Simulation summary

Q: What does DFT (r2SCAN) give for an O vacancy with added N near the interface of amorphous Al2O3 on amorphous InGaZnO4 (2.4 Å into the amorphous InGaZnO4 from interface 1) (remark: one site in one model; a nearby site is lower; a lower state of another sort isn't counted; a lower structure may be missing; includes a wider rearrangement of the stack; its depth differs with its charge; not checked against measurements)?
A: The binding energy (positive if bound) relative to a free N atom (Fermi level at the VBM of amorphous InGaZnO4) is 3.48 eV and the binding energy (positive if bound) relative to a free N atom (Fermi level at mid-gap of amorphous InGaZnO4) is 2.73 eV.

Task: estimate the DFT (r2SCAN) result for O-deficient site (V_O) with added N close to the a-SiO2/a-InGaZnO4 interface (d_int = 1.3 Å (in a-InGaZnO4, from interface #1)) (remark: one site in one model; not checked against measurements).
Answer: binding energy (positive if bound) relative to a free N atom (charge +1 before and after) 3.10 eV and binding energy (positive if bound) relative to a free N atom (charge 0 before and after) 3.97 eV

Task: estimate the HISS result for O-deficient site (V_O) with added N close to the a-HfO2/a-InGaZn4O7 interface (d_int = 1.0 Å (in a-HfO2, from interface #1)) (remark: one site in one model; the defect moves or rebonds away from this site; a lower structure may be missing; not checked against measurements).
Answer: binding energy (positive if bound) relative to a free N atom (Fermi level at the CBM of amorphous InGaZn4O7) 3.46 eV

Task: estimate the DFT (r2SCAN) result for O-deficient site (V_O) with added N close to the a-HfO2/a-InGa3Zn2O8 interface (d_int = 1.0 Å (in a-HfO2, from interface #1)) (remark: one site in one model; includes a wider rearrangement of the stack; not checked against measurements).
Answer: binding energy (positive if bound) relative to a free N atom (charge +1 before and after) 4.49 eV

Task: estimate the DFT (r2SCAN) result for O-deficient site (V_O) with added N close to the a-Al2O3/a-InGa3Zn2O8 interface (d_int = 0.4 Å (in a-Al2O3, from interface #2)) (remark: one site in one model; a nearby site is lower; a lower state of another sort isn't counted; not checked against measurements).
Answer: binding energy (positive if bound) relative to a free N atom (charge 0 before and after) 5.31 eV

Task: estimate the hybrid DFT (HSE06) result for O-deficient site (V_O) with added N close to the a-Al2O3/a-InGaZn4O7 interface (d_int = 1.0 Å (in a-InGaZn4O7, from interface #1)) (remark: one site in one model; includes a wider rearrangement of the stack; not checked against measurements).
Answer: binding energy (positive if bound) relative to a free N atom (charge +1 before and after) 4.12 eV